At the DFT-PBE level, trigonal Sn₂AuRh (#164) shows an elastic Debye temperature of 214.9 K.
Measurements on GaAs (cubic, F-43m) find a Debye temperature of 344 K. At the RPBE level, rock-salt gallium(III) arsenide (#225) shows an elastic Debye temperature of 224.9 K.
At the PBEsol+D3(BJ) level, B2PAs (P-4m2) shows an elastic Debye temperature of 830.7 K.
At the PBEsol+U level, Li2S (P63/mmc) shows an elastic Debye temperature of 464.4 K.
According to DFT-r2SCAN, rhombohedral Sn₃ZrS₈ (#166) has an elastic Debye temperature of 295.5 K.
According to DFT-PBE, SiSn (R-3m) has an elastic Debye temperature of 314.1 K.
At the DFT-PBEsol level, Pb2SnTiO6 (P4mm) shows an elastic Debye temperature of 355.9 K.
When ZnTe (F-43m) is measured, the Debye temperature is 223 K. According to bond-order (force field), ZnTe (R3m) has an elastic Debye temperature of 210.0 K.
At the r²SCAN+D3(BJ) level, chalcopyrite magnesium germanium arsenide shows an elastic Debye temperature of 303.9 K.
According to DFT-PBE, L12 FePt₃ (remark: not the ground state) has an elastic Debye temperature of 301.3 K.
As measured, GaN (P63mc) has a Debye temperature of 600 K (298 K). According to GFN1-xTB (tight binding), GaN (P63/mmc) has an elastic Debye temperature of 374.0 K.
According to DFT-r2SCAN, orthorhombic Sn₃GeO₈ (#65) has an elastic Debye temperature of 593.2 K.
According to DFT-r2SCAN, monoclinic lanthanum tantalate (#13) has an elastic Debye temperature of 397.7 K.
According to DFT-r2SCAN, In2PAs (P3m1) has an elastic Debye temperature of 273.6 K.
According to SevenNet-0+D3(BJ) (machine-learned potential), orthorhombic Zr₂CaSrO₆ (#65) has an elastic Debye temperature of 581.3 K.
At the DFT-PBEsol level, Ta2AsP (Imm2) shows an elastic Debye temperature of 402.9 K.
In the lab, Hf (P63/mmc) shows a Debye temperature of 252 K (99.96% purity). According to DFT-PBE, hcp Hf (P63/mmc) has an elastic Debye temperature of 241.6 K.
According to Stillinger-Weber (force field), Zn2SeTe (P3m1) has an elastic Debye temperature of 276.6 K.
At the PET-OMat-S (machine-learned potential) level, orthorhombic GaIn₃As₄ (#38) shows an elastic Debye temperature of 245.0 K.
At the DFT (LDA) level, GeSi3 (P3m1) shows an elastic Debye temperature of 536.0 K.
At the DFT (LDA) level, monoclinic CrAuO₂ (#12) shows an elastic Debye temperature of 352.4 K.
According to DFT-r2SCAN, trigonal Al₂GaAs₂P (#156) has an elastic Debye temperature of 418.1 K.
According to DFT-PBE, GaAlNP (Pmm2) has an elastic Debye temperature of 549.9 K.
At the DFT-r2SCAN level, tetragonal K₂IBr (#123) shows an elastic Debye temperature of 155.4 K.